Calculated properties

Crystal	Case	Theory	Remark	Result
amorphous InGaZnO4 of low density (5.53 g/cm³)	In atom (with a share of the trapped electrons; neighbours O at 2.07, 2.10, 2.13 and 2.15 Å; nearest metal In at 3.05 Å; 4.56 Å from the defect) at interstitial H (charge -1; as a hydroxyl; nearest metals Ga at 2.4 Å, Ga at 2.5 Å, Zn at 2.5 Å, Zn at 2.7 Å and In at 2.9 Å)	LAK on r2SCAN geometries	such values missed their lab check, which had only other elements; a learned potential made the glass; metals trap two of the electrons, and in HSE06 such forms are almost never as stable as charge +1; includes a lasting rearrangement of the glass; the sign means little, as η is near 1	¹¹⁵In quadrupolar coupling constant C_Q -112 MHz; quadrupole asymmetry parameter η 0.88
amorphous oxide with a metal composition of In:Ga:Zn = 1:2:1	In atom (bonded to 5 O; 3.47 Å from the defect) at interstitial H (charge +1; as a hydroxyl; nearest metals In at 2.7 Å, Ga at 2.9 Å, In at 2.9 Å, Ga at 3.2 Å and Ga at 3.3 Å)	LAK on r2SCAN geometries	such values missed their lab check, which had only other elements; a learned potential made the glass; includes a lasting rearrangement of the glass	¹¹⁵In quadrupolar coupling constant C_Q 220 MHz
amorphous oxide with a metal composition of In:Ga:Zn = 4:2:3	In atom (bonded to 5 O; to 4 O without the defect; 2.74 Å from the defect) at interstitial H (charge -1; as a hydroxyl; nearest metals Zn at 2.3 Å, Ga at 2.3 Å, Zn at 2.6 Å, Zn at 2.7 Å and In at 2.7 Å)	r²SCAN	such values missed their lab check, which had only other elements; a learned potential made the glass; metals trap two of the electrons, and in HSE06 such forms are almost never as stable as charge +1	¹¹⁵In quadrupolar coupling constant C_Q 151 MHz; quadrupole asymmetry parameter η 0.25
amorphous In-Zn oxide (In:Zn = 1:3)	In atom (bonded to 5 O; 3.77 Å from the defect) at interstitial H (charge -1; as H on metal; nearest metals Zn at 1.6 Å, Zn at 1.7 Å, Zn at 2.6 Å, Zn at 2.6 Å and Zn at 2.8 Å)	HSE06 on r2SCAN geometries	such values missed their lab check, which had only other elements; a learned potential made the glass; usually not the lowest form at this charge; includes a lasting rearrangement of the glass	¹¹⁵In quadrupolar coupling constant C_Q -253 MHz
amorphous In-Ga-Zn oxide (In:Ga:Zn = 1:3:2)	In atom (with a share of the trapped electrons; neighbours O at 2.21, 2.28 and 2.37 Å; nearest metal Zn at 3.04 Å; 4.13 Å from the defect) at interstitial H (charge -1; as a hydroxyl; nearest metals Ga at 2.4 Å, Zn at 2.6 Å, In at 3.0 Å, Ga at 3.1 Å and Zn at 3.3 Å)	LAK on r2SCAN geometries	such values missed their lab check, which had only other elements; a learned potential made the glass; metals trap two of the electrons, and in HSE06 such forms are almost never as stable as charge +1; includes a lasting rearrangement of the glass	¹¹⁵In quadrupolar coupling constant C_Q -310 MHz; quadrupole asymmetry parameter η 0.60
amorphous oxide with a metal composition of In:Ga:Zn = 2:1:1	In atom (bonded to 5 O; 3.88 Å from the defect) at an O vacancy holding two H (charge +2; as one H on metal and a hydroxyl; the missing O was bonded to 1 In, 1 Ga and 2 Zn; nearest metals In at 1.8 Å, Zn at 2.0 Å, Zn at 2.2 Å, Ga at 2.4 Å and Zn at 3.6 Å)	LAK on r2SCAN geometries	such values missed their lab check, which had only other elements; a learned potential made the glass	¹¹⁵In quadrupolar coupling constant C_Q -236 MHz
amorphous oxide with a metal composition of In:Ga:Zn = 4:1:1	In atom (neighbours O at 2.06, 2.08, 2.09, 2.23 and 2.24 Å; nearest metal Zn at 3.21 Å; 2.33 Å from the defect) at an O vacancy (charge +2; the missing O was bonded to 2 In, 1 Ga and 1 Zn; nearest metals Ga at 2.3 Å, In at 2.3 Å, In at 2.5 Å, Zn at 2.7 Å and In at 3.6 Å)	LAK on r2SCAN geometries	such values missed their lab check, which had only other elements; a learned potential made the glass; includes a lasting rearrangement of the glass	¹¹⁵In quadrupolar coupling constant C_Q 288 MHz; quadrupole asymmetry parameter η 0.46
amorphous oxide with a metal composition of In:Ga:Zn = 10:1:1	In atom (bonded to 5 O; 3.37 Å from the defect) at an O vacancy (charge +2; the missing O was bonded to 4 In; nearest metals In at 2.3 Å, In at 2.4 Å, In at 2.4 Å, In at 2.8 Å and In at 3.4 Å)	r²SCAN	such values missed their lab check, which had only other elements; a learned potential made the glass; the sign means little, as η is near 1	¹¹⁵In quadrupolar coupling constant C_Q 152 MHz; quadrupole asymmetry parameter η 0.97
amorphous oxide with a metal composition of In:Ga:Zn = 2:1:2	In atom (with a share of the trapped electrons; neighbours O at 2.16, 2.17, 2.21 and 2.25 Å; nearest metal Zn at 2.62 Å; 2.85 Å from the defect) at interstitial H (charge -1; as a hydroxyl; nearest metals Zn at 2.4 Å, Zn at 2.4 Å, Zn at 2.6 Å, In at 2.9 Å and In at 3.0 Å)	r²SCAN	such values missed their lab check, which had only other elements; a learned potential made the glass; it may ionize in a larger cell; metals trap two of the electrons, and in HSE06 such forms are almost never as stable as charge +1; includes a lasting rearrangement of the glass	¹¹⁵In quadrupolar coupling constant C_Q -198 MHz; quadrupole asymmetry parameter η 0.57
amorphous oxide with a metal composition of In:Ga:Zn = 3:1:1	In atom (bonded to 5 O; 3.81 Å from the defect) at an O vacancy (charge 0; the missing O was bonded to 2 In and 1 Zn; nearest metals In at 2.0 Å, Zn at 2.1 Å, In at 2.6 Å, In at 2.7 Å and Ga at 3.4 Å)	HSE06 on r2SCAN geometries	such values missed their lab check, which had only other elements; a learned potential made the glass; it may ionize in a larger cell; the sign means little, as η is near 1	¹¹⁵In quadrupolar coupling constant C_Q 245 MHz
amorphous In-Ga-Zn oxide (In:Ga:Zn = 2:3:1)	In atom (bonded to 6 O; 3.40 Å from the defect) at an O vacancy (charge +2; the missing O was bonded to 1 In and 2 Ga; nearest metals In at 2.2 Å, Ga at 2.2 Å, Ga at 2.3 Å, In at 3.4 Å and Zn at 3.4 Å)	r²SCAN	such values missed their lab check, which had only other elements; a learned potential made the glass	¹¹⁵In quadrupolar coupling constant C_Q -246 MHz; quadrupole asymmetry parameter η 0.70
amorphous In-Ga oxide (In:Ga = 1:2)	In atom (bonded to 5 O; 3.50 Å from the defect) at an O vacancy holding two H (charge +2; as one H on metal and a hydroxyl; the missing O was bonded to 1 In and 2 Ga; nearest metals Ga at 1.8 Å, In at 2.1 Å, Ga at 2.2 Å, In at 3.3 Å and Ga at 3.6 Å)	HSE06 on r2SCAN geometries	such values missed their lab check, which had only other elements; a learned potential made the glass; the structure isn't a minimum in HSE06	¹¹⁵In quadrupolar coupling constant C_Q -168 MHz